Simulation summary

At the r2SCAN level, a neutral vacancy on the zinc sublattice in Gd2Zn(SO4)2(TeO3)2 (space group P-1, No. 2) (at the Zn-rich extreme) shows an E_f of 6.70 eV.
At the r2SCAN level, a neutral vacancy on the yttrium sublattice in YRhB4 (space group Pbam, No. 55) (at the Y-rich extreme) shows an E_f of 4.77 eV.
According to r2SCAN, a neutral vacancy on the aluminum sublattice in Hf6Pd7Al16 (space group Fm-3m, No. 225) (32f (0.12, 0.12, 0.12), under aluminum-rich growth conditions) has an E_f of 1.79 eV.
According to r2SCAN+U, a neutral vacancy on the phosphorus sublattice in Cu3NiO(PO4)2 (space group P2_1/c, No. 14) (lattice site 4e, (x, y, z) = (0.03, 0.16, 0.86), at the P-rich chemical potential) has an E_f of 11.46 eV.
At the r2SCAN level, a neutral vacancy on the germanium sublattice in Bi2GeO5 (space group Cmc2_1, No. 36) (at the Ge-rich extreme) shows an E_f of 7.00 eV.
According to r2SCAN+rVV10, a neutral vacancy on the cesium sublattice in Cs4SnO4 (space group P2_1/c, No. 14) (lattice site 4e, (x, y, z) = (0.42, 0.18, 0.79), at the Cs-rich chemical potential) has an E_f of 3.58 eV.
At the r2SCAN level, a neutral vacancy on the gadolinium sublattice in Gd5Ru2O12 (space group C2/m, No. 12) (Wyckoff position 4i (0.31, 0, 0.67), Gd-rich limit) shows an E_f of 12.23 eV.
According to r2SCAN, a neutral vacancy on the carbon sublattice in Zr2CS MAX phase (space group P6_3/mmc, No. 194) (at the C-rich extreme) has an E_f of 3.34 eV.
At the r2SCAN level, a neutral vacancy on the carbon sublattice in Ni3C (space group R-3c, No. 167) (at the C-rich extreme) shows an E_f of 0.12 eV.
At the r2SCAN level, a neutral O vacancy in CaMg3(CO3)4 (space group R32) (site 18f at 0.01 0.21 0.18, O-rich) shows an E_f of 5.04 eV.
At the r2SCAN level, a neutral vacancy on the chromium sublattice in CrN (space group P-6m2, No. 187) (at the Cr-rich extreme) shows an E_f of 1.20 eV.
According to r2SCAN, a neutral vacancy on the scandium sublattice in Sc5Ge4 (space group Pnma, No. 62) (4c site (0.21, 0.25, 0.0), under Sc-rich conditions) has an E_f of 2.82 eV.
According to r2SCAN, a neutral vacancy on the calcium sublattice in Ca6Au5 (space group Immm, No. 71) (4g (0, 0.25, 0), calcium-rich growth) has an E_f of 1.36 eV.
At the r2SCAN level, a neutral Nb vacancy in NbSn2 (space group Fddd) (Nb-rich) shows an E_f of 1.17 eV.
According to r2SCAN+rVV10, a neutral vacancy on the cadmium sublattice in ordered CdTe0.5Se0.5 (space group P3m1, No. 156) (1b position, (x, y, z) = (1/3, 2/3, 0.47), Cd-rich chemical potential) has an E_f of 2.58 eV.
At the r2SCAN level, a neutral vacancy on the magnesium sublattice in Y3Mg7Ru (space group P6_3/mmc, No. 194) (6h position, fractional coordinates 0.77, 0.55, 0.25, under magnesium-rich conditions) shows an E_f of 0.94 eV.
According to r2SCAN, a neutral vacancy on the barium sublattice in BaZn5 (space group Cmcm, No. 63) (at the Ba-rich extreme) has an E_f of 2.47 eV.
At the r2SCAN level, a neutral vacancy on the oxygen sublattice in La6HfO12 (space group R-3, No. 148) (18f (0.04, 0.23, 0.4), under oxygen-rich growth conditions) shows an E_f of -0.62 eV.
At the r2SCAN level, a neutral In vacancy in Pd2In (space group Pnma) (In-rich) shows an E_f of 2.62 eV.
According to r2SCAN+rVV10, a neutral vacancy on the oxygen sublattice in Te2SO7 (space group Pmn2_1, No. 31) (O-rich growth, Wyckoff site 4b at x = 0.14, y = 0.48, z = 0.64) has an E_f of 2.66 eV.
At the r2SCAN level, a neutral vacancy on the indium sublattice in Ce3In (space group Pm-3m, No. 221) (at the In-rich extreme) shows an E_f of 3.17 eV.
At the r2SCAN level, a neutral Zn vacancy in Hg2CdZnS4 (space group I-42m) (Zn-rich) shows an E_f of 3.82 eV.
According to r2SCAN, a neutral Nb vacancy in Nb4GaC2P (space group P-6m2) (site 2g at 0 0 0.36, Nb-rich) has an E_f of 3.45 eV.
According to r2SCAN, a neutral O vacancy in BaSi2O5 (space group Pnma) (site 8d at 0.22 0.05 0.35, O-rich) has an E_f of 5.56 eV.
At the r2SCAN level, a neutral vacancy on the uranium sublattice in Cu2UO2(PO4)2 (space group C2/m, No. 12) (at the U-rich extreme) shows an E_f of 18.24 eV.
At the r2SCAN level, a neutral vacancy on the rhodium sublattice in Ta2NbRh9 (space group P4/mmm, No. 123) (1c site (0.5, 0.5, 0), under Rh-rich conditions) shows an E_f of 2.86 eV.
At the r2SCAN level, a neutral Te vacancy in Pd8Te (space group I4/mmm) (Te-rich) shows an E_f of 2.49 eV.
At the r2SCAN level, a neutral vacancy on the niobium sublattice in BaNb4O6 (space group P4/mmm, No. 123) (lattice site 2e, (x, y, z) = (0, 0.5, 0.5), at the Nb-rich chemical potential) shows an E_f of 2.57 eV.
According to r2SCAN, a neutral Y vacancy in Y2Cu2O5 (space group Pnma) (Y-rich) has an E_f of 12.10 eV.
At the r2SCAN level, a neutral vacancy on the sulfur sublattice in AgCrTiS4 (space group I2_12_12_1, No. 24) (8d site (0.0, 0.48, 0.51), S-rich conditions) shows an E_f of 2.10 eV.
According to r2SCAN, a neutral vacancy on the sulfur sublattice in Sr2Cu2ZnO2S2 (space group I4/mmm, No. 139) (at the S-rich extreme) has an E_f of 3.14 eV.
According to r2SCAN, a neutral vacancy on the oxygen sublattice in Ba10Cu5O17 (space group P-1, No. 2) (Wyckoff position 2i (0.41, 0.3, 0.7), O-rich limit) has an E_f of 0.29 eV.